Computed values

formula, symmetry, case, experimental value, functional, remark, result
Zn4Sn3GeN8, No. 1, -, -, PET-MAD-S 1.6 (machine-learned potential), -, "speed of sound (shear waves, polycrystal) 3.430 km/s; Debye temperature from elastic wave velocities 485.3 K"
strontium ruthenium gallium oxide Sr2RuGaO6, No. 225, -, -, DFT-PBEsol, not the ground state, calculated VBM–CBM gap 0.00 eV
Be2Sn2PAs3, No. 5, -, -, DFT (LDA), -, electron effective mass 0.30 m_e
indium aluminum phosphide In7AlP8, No. 160, -, -, DFT-PBEsol, -, electron effective mass 0.07 m_e
Ta-Ni-Al compound TaNi2Al, No. 225, -, -, DFT-r2SCAN, -, wavenumber of the lowest-lying optical phonon at the Brillouin zone centre (negative if imaginary) 126.5 cm-1
rocksalt cadmium sulfide, -, uniaxially strained by +0.5% along [110], "unstrained CdS (wurtzite, P63mc): band gap 2.42 eV (at Γ)", DFT-HSE06, -, calculated VBM–CBM gap 1.21 eV
indium gallium phosphide InGa3P4, No. 156, biaxially strained by -3.6% in the (10-10) plane, -, DFT-r2SCAN, -, wavenumber of the lowest-lying optical phonon at the Brillouin zone centre (negative if imaginary) 47.15 cm-1
sodium silver titanium fluoride NaAg2TiF7, No. 8, -, -, DFT-r2SCAN, -, electron effective mass 1.00 m_e
titanium niobium molybdenum germanide Ti3NbMoGe3, No. 99, -, -, rMS-RPBEl, -, N(E) within ~0.2 eV of EF 0.486 states/eV per atom; spin polarization near EF 2.31 %; largest local spin magnetic moment μ_spin 0.683 μB
W-Ni-Al compound W2NiAl3, No. 166, uniaxially strained by -1.5% along [0001], -, LAK, -, N(E) within ~0.2 eV of EF 0.376 states/eV per atom
potassium cadmium yttrium fluoride KCdYF6, No. 149, -, -, AM05, doubtful: it includes the strain energy of another functional's geometry, formation energy from the elements -3.10 eV/atom
Zn3GeN, No. 221, -, -, DFT-PBEsol, -, wavenumber of the lowest-lying optical phonon at the Brillouin zone centre (negative if imaginary) -88.24 cm-1